CH$_3$C(O)$_2$CHC(O)O_ads on rhodium (100) | rev-vdW-DF2 | smallest bond length between O of the adsorbate and Rh of the surface: 1.98 Å | smallest bond length between C of the adsorbate and Rh of the surface: 2.10 Å | longest C-C bond length in the adsorbate: 1.54 Å | r$_{max}$(C–O), adsorbate-internal bonds: 1.47 Å